First-principles data

[r²SCAN] β-Ga2O3 (space group C2/m) doped with 6.3×10²⁰ cm⁻³ Si substituting for 1.67% of the Ga, periodic supercell, dopant charge state q = 0, site next to 4 O, undoped r2SCAN cell parameters, SOC not included (remark: the same calculation in HSE06 missed its lab check): calculated band gap change of the undoped host at the same electron concentration in a jellium background = -0.008 eV, blue shift of the absorption edge of the undoped host at the same electron concentration in jellium = 0.840 eV, electron optical mass in the jellium-doped pure host at equal carrier density = 0.389 m_e, unscreened ħω_p (undoped host, same electron count, jellium background) = 1.50 eV
[PBE0-D3(BJ)/SMD//B3LYP-D4 with no outer waters] [Cu(H2O)6]²⁺ + C4H4O4²⁻ = [Cu(C4H4O4)(H2O)5] + H2O (aqueous), ligand, in any protonation state: succinate (remark: the same calculation in ωB97M-V/SMD missed its lab check; the method's mean absolute error on like measurements is 8.8 log units): binding constant expressed as log10 K at 25 °C = 16.0
[ωB97M-V//ωB97X-D3(BJ)] gas-phase dissociative ionization e⁻ + Ni(CO)2(SMe2) → Ni(CO)2⁺ + Me2S + 2 e⁻ (remark: not checked against measurements; far from the other functionals; the double hybrid and the other functionals disagree): 0 K thermochemical threshold energy = 8.29 eV
[r2SCAN ΔSCF on r2SCAN+rVV10 geometries] fluorinated monoclinic HfO2(-111) with a surface F density of 18.3 × 10¹⁴ cm⁻², surface F atom (bonded to Hf; 0.5 Å below the adsorbate-free surface's top heavy atom) beside intact adsorbed acetic acid, coverage = 0.76/nm2 (remark: its lab check passed, but had no case like this; the surface is metastable, as it has a lower form; a bond of the surface opens): binding energy Eb of the fluorine 1s level with respect to the vacuum level of the surface without adsorbates (calibrated to one measured line) = 691.16 eV